Calculated properties

r2SCAN+rVV10 with PBEsol's Born charges and ε∞ predicts that a (100) superlattice of rutile TiO2 and SiO2 (2 and 2 cation planes in turn, stress-free, space group Pmn21, the ideal rutile cell's axes, single domain at 0 K and fixed strain) (remark: this method missed its lab check; undoped rutile TiO2 comes out much too soft) has an orientationally averaged static dielectric constant of 38.2, an ε_⊥(ω = 0) normal to the layers of 21.7, a static dielectric tensor component ε_aa of 21.7, a static relative permittivity along the b axis of 23.5 and a total (ionic + electronic) dielectric constant in the c direction of 69.3.

scalar-relativistic Hartree-Fock gives a single gas-phase pair of neutral Br and Ir atoms (lowest electronic state found, relative to the separate atoms) (remark: not checked against measurements) an interaction energy at a separation of 0.35 Å of 9198.3 eV, an interaction energy at a separation of 0.4 Å of 6319.3 eV, an interaction energy at a separation of 0.45 Å of 4461.1 eV, an interaction energy at a separation of 0.5 Å of 3181.0 eV, an interaction energy at a separation of 0.6 Å of 1666.7 eV and an interaction energy at a separation of 0.7 Å of 943.2 eV.

RPBE//rev-vdW-DF2 predicts that the dissociation step *Al(CH₃)₃ → *Al(CH₃)₂ + *CH₃ on the (111) facet of Mo (remark: this method puts whole depositions too far uphill) has an energy of reaction with all species adsorbed separately of 0.05 eV.

r2SCAN+rVV10 gives the reaction Hf-O + NH3 → Hf-NH2 + H-O of one molecule with one Hf-O bond in a-HfO₂ (at one 3.55 Å bond picked for a low transition state, with the attacked Hf bonded to 6 O, and the leaving O to 3 Hf at angles of 85°, 95° and 126° to the bond) (remark: not checked against measurements; a learned potential made the glass; other bonds change too; the search is unsure in glasses with a metal; counted from a lower form of the glass) a pre-reaction complex (PRC) formation energy from the free gas molecule and the empty glass host of 0.25 eV.

r2SCAN with HSE06 band edges predicts that substitutional copper on the lithium site (Cu_{Li}) in ferroelectric LiNbO₃ (remark: this method missed its lab check on levels) has a ZPL energy for electron capture by the +2 charge state of 2.99 eV, a d_FC (electron capture, initial charge state +2) of 0.98 eV, a ⟨ħω⟩ (e⁻ capture, initial q = +2) of 64 meV, a S (Huang–Rhys, lower bound) for e⁻ capture at q = +2 of 15.2, a classical nonradiative multiphonon (NMP) barrier for electron capture in charge state +2 of 1.04 eV and an emission FWHM at 300 K for electron capture in charge state +2 of 0.64 eV.

TASK gives a Si dangling bond (backed by two N and one O) with P in place of the Si near the interface of SiO2 on Si3N4 (0.7 Å into the amorphous Si3N4 from interface 2) (remark: one site in one model; shallow levels aren't counted) a preferred charge state for a Fermi level at the valence band top of amorphous Si₃N₄ of 0.00 e and a defect charge state with the Fermi level at the conduction band edge of amorphous Si₃N₄ of -2 e.

B2GP-PLYP-D3(BJ)//ωB97X-D3(BJ) predicts that gaseous Co(OAc)2 (name: bis(acetato)cobalt) (remark: not checked against measurements; spin-contaminated) has an adiabatic electron affinity (AEA) for forming the rearranged anion of 0.99 eV and a vertical electron detachment energy of the rearranged anion of 2.18 eV.

HSE06-D3(BJ)//r2SCAN+rVV10 with a ωB97M-V cluster correction gives the reaction SiH3CH3(g) → SiH3* + CH3* (dissociative adsorption) at two bonded surface atoms (bare Si and bare Si) on hydrogen-passivated silicon (110) surface outside the reaction site (1.25 nm² cell) (remark: not checked against measurements) an adsorption energy prior to reaction, negative for binding of -0.57 eV and an overall reaction energy, from the separated reactants to the product of -2.37 eV.

rev-vdW-DF2//r2SCAN+rVV10 gives C₂H₆ adsorbed on the hydroxylated (101̄0) surface of wurtzite ZnO carrying 3.0 terminal OH, 3.0 bridging OH and 3.0 H₂O per nm² (coverage 0.75 per nm², intact) (remark: not checked against measurements) an E_ads (negative for stable adsorption) of -0.21 eV.

HSE06 hybrid DFT gives substitutional platinum (Pt_{Ge}) in Ge (net spin 1 μB at charge +1 and 0 μB at charge 0) (remark: the spin is unsure; such values missed their lab check) an emission FWHM at 0 K for electron capture in charge state +1 of 0.09 eV.

r2SCAN+rVV10 predicts that an unsupported (101) nanosheet comprising 12 cationic layers of orthorhombic Pca21-Hf₀.₅Zr₀.₅O₂ (polar axis c, Hf and Zr in alternate planes, with 1 × (F⁻ added on the positive face and O replaced by F on the negative face) per 37 Å² cell) (remark: not checked against measurements) has a mean bond distance from F to its 2 nearest-neighbor cations at the surface the polarization points toward of 2.25 angstrom, a mean net Bader charge of F coordinated to 2 metal atoms at the positive polar face of -0.77 e, a mean bond distance from O to its 2 nearest-neighbor cations at the surface the polarization points toward of 2.02 angstrom, a mean net Bader charge of O coordinated to 2 metal atoms at the positive polar face of -1.26 e, a mean bond distance from O to its 3 nearest-neighbor cations at the surface the polarization points toward of 2.16 angstrom and a mean net Bader charge of O coordinated to 3 metal atoms at the positive polar face of -1.32 e.

CCSD(T)//PBE0-D3(BJ) predicts that the gas-phase reaction CH3CHCCCH2 → CH3CCCCH + H2 (remark: not checked against measurements) has a 298 K enthalpy of reaction of 124.1 kJ mol⁻¹.

RPBE//rev-vdW-DF2 gives the elementary step hfac* → CF₂C(O)CHC(CF₃)O* + F* over Ru(0001) (hfac: hexafluoroacetylacetonate) a forward activation barrier from the adsorbed reactant of 0.76 eV.

r2SCAN+rVV10 gives WF6 adsorbed on a full inhibitor layer of aniline (bound by aniline + OH* → C6H6N* + H2O; 4.5 per nm²), less one molecule per cell, on amorphous Al2O3 with 7.2 OH per nm² (1.11 nm² cell) (remark: one patch of a glass that a learned potential made; the slab has a lower form) a nearest-neighbour distance from the molecule's F to inhibitor H of 2.10 angstrom, a minimum F(molecule)–H(surface) distance of 1.79 angstrom, a nearest-neighbour distance from the molecule's W to inhibitor N of 2.25 angstrom, a height of the precursor W atom above the topmost heavy atom of the undisturbed layer of -2.7 angstrom and a Bader net charge of the adsorbate of -0.43 e.

r2SCAN on HSE06 geometries predicts that an oxygen vacancy defect (Vac_{O}) in monoclinic ZrO₂ in P2₁/c, #14 (charge +1, spin 1/2, on the O site with 3 Zr at a mean 2.09 Å, about C1 symmetry, nucleus: O with 4 Zr at 2.10 to 2.28 Å, 4.98 Å from the atom with the most spin) (remark: in a test radical the isotropic part was over 25% off the all-electron value) has a ¹⁷O isotropic hyperfine coupling constant of -6.34 MHz and a ¹⁷O dipolar hyperfine coupling T (A∥ = a_iso + 2T) of -1.37 MHz.

RPBE on rescaled r2SCAN geometries predicts that a free-standing (100) nanofilm (thickness 0.66 nm) of CoSi in P2₁3, #198 (12 atomic layers, both faces Co/Si-terminated and cut 0.87 Å above the next Co/Si layer, with 5.2 F atoms/nm² adsorbed in an ordered layer on the top face) (remark: functionals differ widely on its moments) has a density of states at the Fermi energy per conductor atom of 0.437 states/(eV atom).